{"compound": "the reaction Ni(iPr-amd)2* → Ni(CH3CH(CH2)NC(CH3)NCH(CH3)CH3)(iPr-amd)* + H* on Al/Ni-terminated NiAl(110) precovered with 21.9 Ni per nm²", "system": "1.64 nm² cell, iPr-amd: N,N'-diisopropylacetamidinate", "method": "RPBE//rev-vdW-DF2", "remark": "may include the slab's own magnetism; the barrier may be far too high, as the path may not begin at the reactant's lowest pose", "barrier height from the adsorbed reactant to the transition state [eV]": 1.28}
{"compound": "reaction Ti(N(CH3)2)* → Ti* + N(CH3)2* on Si/Ti-terminated C54-TiSi2(131) (axes a < b < c)", "method": "RPBE//rev-vdW-DF2", "barrier height from the adsorbed reactant to the transition state [eV]": 1.13}
{"compound": "cubic elemental silver", "space_group": "Fm3̄m, #225", "system": "unsupported Ø 1.06 nm nanowire with [100] axial orientation, made, 21 atoms in one repeat length", "method": "RPBE on rescaled r²SCAN geometries", "remark": "not checked against measurements", "per-atom excess energy E_exc vs. bulk (0 K) [eV per atom]": 0.295, "effective surface energy γ_eff at 0 K (excess energy per nominal area) [J m-2]": 0.69}
{"compound": "the third intermediate in the aqueous cleavage of the Si-N bond of Si(NH2)3-NHSiF3 (a cluster model of silicon nitride) by water (helped by H3PO4)", "system": "3 further explicit waters, etchant at 1 mol/L, associative path; at this point: adduct", "method": "B3LYP-D4/C-PCM", "Si–N(leaving group) distance [Å]": 1.754, "Si–O distance to the incoming group [Å]": 1.665, "angle of the new bond relative to the bond to the leaving group [°]": 113}